{"compound": "monoclinic NbMg2N3", "space_group": "P21/c", "method": "DFT-r2SCAN", "shear modulus [GPa]": 133, "Young's modulus [GPa]": 315}
{"compound": "tetragonal AuY5Te4", "space_group": "I4/m", "system": "temperature: 300, mass of: Au, mass: 127.6", "method": "Boltzmann equation in r2SCAN, with Au's mass set to 127.6", "remark": "without scattering by electrons; metallic, and in good metals electrons carry most of the heat; the lattice part leaves out scattering by electrons, so may be too high", "mean lattice thermal conductivity at 300 K by the Boltzmann equation in r2SCAN, with one element's mass changed [W/(m K)]": 9.04, "lattice thermal conductivity in its best direction at 300 K by the Boltzmann equation in r2SCAN, with one element's mass changed [W/(m K)]": 12.60, "lattice thermal conductivity in its worst direction at 300 K by the Boltzmann equation in r2SCAN, with one element's mass changed [W/(m K)]": 7.27, "ratio of the best direction's lattice thermal conductivity to the worst's at 300 K by the Boltzmann equation in r2SCAN, with one element's mass changed": 1.73, "mean lattice thermal conductivity with one isotope of each element at 300 K by the Boltzmann equation in r2SCAN, with one element's mass changed [W/(m K)]": 9.19, "lattice thermal conductivity along a at 300 K by the Boltzmann equation in r2SCAN, with one element's mass changed [W/(m K)]": 7.27}
{"compound": "hexagonal Sn2InNi3", "space_group": "P6/mmm", "method": "DFT-PBEsol", "density [g/cm³]": 8.71, "energy above competing phases [meV/atom]": -6, "states at Fermi level [per eV per atom]": 0.34}
{"compound": "rhombohedral Ge2TeSe", "space_group": "R-3m", "method": "DFT-r2SCAN", "volume [Å³ per atom]": 24.4}
{"compound": "tetragonal Al2NiMn(101) slab", "space_group": "P4/mmm", "method": "DFT-r2SCAN", "surface energy [J/m²]": 1.93}
{"compound": "trigonal KGeIO6", "space_group": "P312", "method": "DFT-HSE06", "static dielectric constant": 6.8}
{"compound": "tetragonal BiNi2S", "space_group": "P4/nmm", "method": "DFT-r2SCAN", "density [g/cm³]": 8.67, "energy above competing phases [meV/atom]": 235, "cohesive energy [eV/atom]": 3.68, "states at Fermi level [per eV per atom]": 0.75}
{"compound": "tetragonal AgLaCa2F8", "space_group": "I4/mmm", "system": "temperature: 300, mass of: Ag, mass: 197.0", "method": "Boltzmann equation in r2SCAN, with Ag's mass set to 197", "share of the lattice thermal conductivity that is tunnelling between modes at 300 K by the Boltzmann equation in r2SCAN, with one element's mass changed [%]": 19.00, "share of the heat-carrying phonons' scattering that is by four-phonon collisions at 300 K by the Boltzmann equation in r2SCAN, with one element's mass changed [%]": 12.0, "free path beyond which half of the heat is carried at 300 K by the Boltzmann equation in r2SCAN, with one element's mass changed [nm]": 14.7, "lattice thermal conductivity along a at 300 K by the Boltzmann equation in r2SCAN, with one element's mass changed [W/(m K)]": 2.47, "lattice thermal conductivity along b at 300 K by the Boltzmann equation in r2SCAN, with one element's mass changed [W/(m K)]": 2.47, "lattice thermal conductivity along c at 300 K by the Boltzmann equation in r2SCAN, with one element's mass changed [W/(m K)]": 2.35}
{"compound": "CsCuZrSe3", "space_group": "Cmcm", "method": "DFT-r2SCAN", "density [g/cm³]": 5.37, "energy above competing phases [meV/atom]": -76, "cohesive energy [eV/atom]": 4.32}
{"compound": "Sc2S3", "space_group": "Fddd", "method": "DD-r2SCANH", "excess of the least direct gap over the band gap by DD-r2SCANH [eV]": 0.03}
{"compound": "orthorhombic CuNaSe2", "space_group": "Pnnm", "method": "r2SCAN+rVV10", "lattice thermal conductivity in its best direction at 300 K by the Boltzmann equation in r2SCAN [W/(m K)]": 7.44}
{"compound": "Cu5O2(AsO4)2", "space_group": "P-1", "method": "r2SCAN+U", "largest atomic moment [μB]": 0.72, "magnetisation [T]": 0.00, "lead of parallel spins over the best other order [meV per magnetic atom]": -19}
{"compound": "rhombohedral IrNd6O12", "space_group": "R-3", "method": "DFT-r2SCAN", "remark": "4f moments left out; the magnetic order is undecided", "largest atomic moment [μB]": 1.24, "magnetisation [T]": 0.12, "lead of parallel spins over the best other order [meV per magnetic atom]": -1}
{"compound": "tetragonal In2SbAs", "space_group": "I-42d", "method": "r2SCAN+rVV10", "bulk modulus [GPa]": 52}
{"compound": "monoclinic Ga2CaAs2", "space_group": "P2/m", "method": "DFT-r2SCAN", "lattice thermal conductivity along a at 300 K by the Boltzmann equation in r2SCAN [W/(m K)]": 3.96, "lattice thermal conductivity along b at 300 K by the Boltzmann equation in r2SCAN [W/(m K)]": 5.78, "lattice thermal conductivity along c at 300 K by the Boltzmann equation in r2SCAN [W/(m K)]": 3.74, "free path beyond which half of the heat is carried at 300 K by the Boltzmann equation in r2SCAN [nm]": 37.1, "mean lattice thermal conductivity with one isotope of each element at 300 K by the Boltzmann equation in r2SCAN [W/(m K)]": 4.56, "share of the heat-carrying phonons' scattering that is by four-phonon collisions at 300 K by the Boltzmann equation in r2SCAN [%]": 5.3}
{"compound": "tetragonal In2Pt8As", "space_group": "P4/mmm", "method": "DFT-r2SCAN", "formation energy [eV per atom]": -0.42}
{"compound": "monoclinic In2PbK2O6", "space_group": "C2/m", "method": "DFT-HSE06", "computed band gap [eV]": 3.11}
{"compound": "rhombohedral Rh8TmCa3", "space_group": "R3m", "method": "isotropic Eliashberg theory in r2SCAN", "superconducting temperature by isotropic Eliashberg theory in r2SCAN, with any correction for spin-orbit coupling [K]": 6.9}
{"compound": "orthorhombic Sc4As3Se", "space_group": "Cmmm", "method": "DFT-r2SCAN", "product of λ and the phonons' mean square energy in r2SCAN, with any correction for spin-orbit coupling [meV²]": 115, "logarithmic mean energy of the phonons that couple in r2SCAN, with any correction for spin-orbit coupling [meV]": 23.7, "depairing current density without defects [MA/cm²]": 0.00}
{"compound": "monoclinic V2RhS4", "space_group": "C2/m", "method": "DFT-r2SCAN", "volume [Å³ per atom]": 16.0}
{"compound": "tetragonal CoFe4V", "space_group": "P4/mmm", "method": "r2SCAN+DMFT at 600 K with a fixed double counting", "resistivity's change with a tenth of the assumed scattering rate [%]": 7, "paramagnet's power factor at 600 K by DMFT [μW/(cm K²)]": 0.5, "paramagnet's electronic thermal conductivity at 600 K by DMFT [W/(m K)]": 14.7}
{"compound": "Ta5B6", "space_group": "Cmmm", "system": "(151) surface", "method": "DFT-r2SCAN", "surface energy [J/m²]": 3.19}
{"compound": "CuPt-ordered AlGaAs2", "method": "Boltzmann equation in r2SCAN", "share of the lattice thermal conductivity that is tunnelling between modes at 300 K by the Boltzmann equation in r2SCAN [%]": 0.16, "ratio of the best direction's lattice thermal conductivity to the worst's at 300 K by the Boltzmann equation in r2SCAN": 1.18, "lattice thermal conductivity in its worst direction at 300 K by the Boltzmann equation in r2SCAN [W/(m K)]": 39.25, "mean width of the phonons, as a share of their frequency, at 300 K by the Boltzmann equation in r2SCAN [%]": 0.31, "mean lattice thermal conductivity at 300 K by the Boltzmann equation in r2SCAN [W/(m K)]": 43.91, "observed": "Al0.5Ga0.5As (alloy, F-43m): thermal conductivity = 11 W/(m K) (alloy)"}
{"compound": "rhombohedral CuGePS", "space_group": "R3m", "method": "DFT-r2SCAN", "transmittance of daylight through a film 10 nm thick [%]": 51, "plasmonic quality −ε1/ε2 at 633 nm": 0.00, "reflectance at 633 nm [%]": 31, "contrast of the reflectance between polarisations at 633 nm [points]": 8, "mean ε2 of the transitions between bands from 800 to 2500 nm": 3.1, "mean absorption of a small sphere in water from 700 to 1350 nm [μm² per μm³]": 2.5}